Task: estimate the r²SCANh result for monoclinic TiLi<sub>5</sub>P<sub>3</sub> (space group C2/c, No. 15).
Answer: calculated minimum direct band gap 1.56 eV, crystallographic density D<sub>x</sub> 1.96 g/cm3 and formation energy ΔE<sub>cp</sub> relative to the most competing phases 11 meV per atom

Q: What does HSE06+D3 give for NaYI2F2 (space group Pmma)?
A: The calculated minimum direct band gap is 4.06 eV, the crystallographic density D<sub>x</sub> is 5.03 g/cm3 and the formation energy ΔE<sub>cp</sub> relative to the most competing phases is 53 meV per atom.

Q: What does DFT (PBE) give for MgZnSi2O6 (space group C2/c)?
A: The calculated minimum direct band gap is 4.20 eV.

Task: estimate the HSE06 hybrid DFT result for trigonal ScCaLiF<sub>6</sub> (space group P-31c, No. 163).
Answer: calculated minimum direct band gap 9.72 eV

Q: What does HSEsol give for trigonal SnBa<sub>2</sub>Br<sub>3</sub>Cl<sub>3</sub> (space group P31m, No. 157)?
A: The calculated minimum direct band gap is 4.61 eV, the calculated E<sub>g</sub>^SOC is 4.12 eV, the crystallographic density D<sub>x</sub> is 4.69 g/cm3 and the formation energy ΔE<sub>cp</sub> relative to the most competing phases is 26 meV per atom.

Task: estimate the r²SCAN+U result for VO2F (space group Pmn21).
Answer: calculated minimum direct band gap 2.99 eV

Task: estimate the HSE06 hybrid DFT result for cubic scandium arsenide (space group F-43m, No. 216).
Answer: calculated minimum direct band gap 2.35 eV and crystallographic density D<sub>x</sub> 3.51 g/cm3

Q: What does HSE06 hybrid DFT give for monoclinic Te<sub>7</sub>SCl<sub>2</sub> (space group Cm, No. 8)?
A: The calculated minimum direct band gap is 1.60 eV.

Task: estimate the HSE06 hybrid DFT result for Pb2BeO3 (space group R32).
Answer: calculated minimum direct band gap 4.01 eV

Q: What does HSE06 hybrid DFT give for CsLaIrH5 (space group P4/nmm)?
A: The calculated minimum direct band gap is 0.62 eV.

Task: estimate the HSE06 hybrid DFT result for rhombohedral AlLu<sub>3</sub>O<sub>6</sub> (space group R-3, No. 148).
Answer: calculated minimum direct band gap 6.26 eV, crystallographic density D<sub>x</sub> 8.65 g/cm3 and formation energy ΔE<sub>cp</sub> relative to the most competing phases 34 meV per atom

Q: What does HSE06 hybrid DFT give for Gd2S3-type yttria?
A: The calculated minimum direct band gap is 4.28 eV.
As measured, Y2O3 (Ia-3) has a band gap of 5.6 eV (approximate value).

Task: estimate the HSE06 hybrid DFT result for monoclinic Os<sub>3</sub>Sb<sub>2</sub>As<sub>4</sub> (space group P2<sub>1</sub>, No. 4).
Answer: calculated minimum direct band gap 1.43 eV

Q: What does HSE06 hybrid DFT give for cubic IrZrP (space group F-43m, No. 216)?
A: The calculated minimum direct band gap is 1.57 eV.

Task: estimate the HSE06 hybrid DFT result for Rb2Te2 (space group Cmmm).
Answer: calculated minimum direct band gap 1.11 eV

Q: What does HSE06 hybrid DFT give for tetragonal Ga<sub>4</sub>CsAs<sub>3</sub>S<sub>2</sub> (space group P-4m2, No. 115)?
A: The calculated minimum direct band gap is 1.62 eV.

Task: estimate the r2SCAN meta-GGA result for rhombohedral BCAO (space group R-3, No. 148).
Answer: calculated minimum direct band gap 1.40 eV

Task: estimate the HSE06 hybrid DFT result for rhombohedral CuAgLi<sub>2</sub>F<sub>6</sub> (space group R-3, No. 148).
Answer: calculated minimum direct band gap 2.26 eV and crystallographic density D<sub>x</sub> 3.94 g/cm3

Q: What does HSE06 hybrid DFT give for Li5(CN2)N (space group P3m1)?
A: The calculated minimum direct band gap is 3.69 eV.

Task: estimate the vdW-DF-cx result for hexagonal Sm<sub>2</sub>O<sub>3</sub>H<sub>3</sub>F<sub>3</sub> (space group P-6, No. 174) (remark: 4f levels left out).
Answer: calculated minimum direct band gap 4.96 eV

Q: What does HSE06 hybrid DFT give for monoclinic sodium orthotantalate (space group C2/c, No. 15)?
A: The calculated minimum direct band gap is 6.26 eV.

Task: estimate the r²SCAN+U result for orthorhombic AlCoNiO<sub>4</sub> (space group Imma, No. 74).
Answer: calculated minimum direct band gap 1.35 eV

Task: estimate the r2SCAN meta-GGA result for monoclinic CsSb<sub>2</sub>F<sub>7</sub> (space group C2/m, No. 12).
Answer: calculated minimum direct band gap 4.69 eV

Task: estimate the HSE06 hybrid DFT result for orthorhombic WMg<sub>3</sub>N<sub>4</sub> (space group Pmn2<sub>1</sub>, No. 31).
Answer: calculated minimum direct band gap 4.98 eV

Q: What does r²SCAN+U give for Cs9Ni8O17 (space group Imm2)?
A: The calculated minimum direct band gap is 1.67 eV.

Task: estimate the HSE06 hybrid DFT result for triclinic W<sub>2</sub>AgTlO<sub>8</sub> (space group P-1, No. 2).
Answer: calculated minimum direct band gap 1.60 eV

Q: What does r²SCANh give for tetragonal AgBaSeF (space group P4/nmm, No. 129)?
A: The calculated minimum direct band gap is 2.34 eV, the crystallographic density D<sub>x</sub> is 6.34 g/cm3 and the formation energy ΔE<sub>cp</sub> relative to the most competing phases is -56 meV per atom.

Task: estimate the HSE06+D3 result for RbNbSe2 (space group P63/mmc).
Answer: calculated minimum direct band gap 1.60 eV, crystallographic density D<sub>x</sub> 6.26 g/cm3 and formation energy ΔE<sub>cp</sub> relative to the most competing phases 15 meV per atom

Task: estimate the HSE06 hybrid DFT result for triclinic AuPb<sub>2</sub>I<sub>7</sub> (space group P-1, No. 2).
Answer: calculated minimum direct band gap 1.51 eV

Task: estimate the HSE06 hybrid DFT result for monoclinic Na<sub>2</sub>SiSe<sub>3</sub> (space group C2/m, No. 12).
Answer: calculated minimum direct band gap 3.58 eV

Q: What does r2SCAN meta-GGA give for monoclinic NiNa<sub>3</sub>O<sub>3</sub> (space group Pc, No. 7)?
A: The calculated minimum direct band gap is 1.32 eV.

Task: estimate the HSE06 hybrid DFT result for orthorhombic vanadium diiodide (space group Pnma, No. 62).
Answer: calculated minimum direct band gap 3.32 eV